Calculated properties

rhombohedral SiGe5N8 (R-3m) by DFT (PBEsol) → hole effective mass (harmonic mean over directions) 0.762 mₑ, formation energy referenced to the Fd-3m phases of Si3N4 and Ge3N4 1.038 meV atom⁻¹
hexagonal Nb6TaN7 (P-6m2) by SevenNet-l3i5 (machine-learned potential) → Voigt–Reuss–Hill shear modulus 183.0 GPa, Hill Young's modulus EH 464.9 GPa, elastic stiffness c11 545.8 GPa, elastic stiffness c12 250.3 GPa, elastic stiffness c13 155.1 GPa, elastic stiffness c33 841.9 GPa
Mo2WS3Te3, sheet by r2SCAN meta-GGA (remark: doubtful) → IP 5.97 eV
anti-CdI2-type Ag2F(11-20) surface, 4.4-Å-thick slab by DFT-LDA → work function Φ 4.81 eV
cubic ZnTe (F-43m) by HSE06@PBE → theoretical Eg 2.26 eV; vs lab value: band gap 2.26 eV (bulk)
orthorhombic ZnMgO2 (Pmn2_1), V_{Mg}^{0} center, +0.8% equibiaxial strain in (001) ∥ {0001}_hex, supercell size: 32 atoms by DFT (PBE) → total spin moment ms of the cell 2 μ_B, largest single-site spin moment (m_max) 0.316 μ_B
monoclinic AlGa3In2Y2N8 (Pm) by DFT (PBE) → atomic volume 14.3 A^3/atom
rock-salt BiLu(001) surface, 12.3-Å-thick slab by r2SCAN meta-GGA (remark: doubtful: it includes the strain energy of another functional's geometry) → E_surf 0.50 J m⁻²
tetragonal Al2GaInN4 (P-42m), V_{Ga}^{0} center, 32-atom supercell by DFT (PBEsol) → total spin moment ms of the cell 3 μ_B, largest single-site spin moment (m_max) 0.420 μ_B
orthorhombic CdSbS2Cl(001) surface (Pnma), 19.2-Å-thick slab by DFT (PBE) → E_surf 0.22 J m⁻²
tetragonal Ga8CoY2 (P4/mmm), V_{Ga}^{0} center (site 3 of 3), 33-atom supercell by DFT (PBE) → average outward breathing displacement of the defect's nearest neighbours -0.032 angstrom, displacement d_max of the most displaced host atom 0.076 angstrom
L12 PdNi3 by MEAM (force field) → bulk modulus 187 GPa
CaC2-type LaC2(100) surface, 9.7-Å-thick slab by DFT (PBE) → work function Φ 2.71 eV
antiperovskite TlY3C, In_{Tl} center, site fraction 1/8 by MACE-MPA-0 (machine-learned potential) → substitution energy E_sub -0.26 eV
hexagonal NbSe2 (P6_3/mmc), sheet, 1 layer thick by DFT (PBE) (remark: doubtful: it includes the strain energy of another functional's geometry) → E_form -0.81 eV atom⁻¹
2H-SnS2, sheet, 5 monolayers by r2SCAN+D3(BJ) → conduction band minimum below the vacuum level 5.23 eV; vs lab value: SnS2 (P-3m1): electron affinity 4.16 eV (single crystal, 300 K, slight surface contamination, possible band bending, XPS and IPES)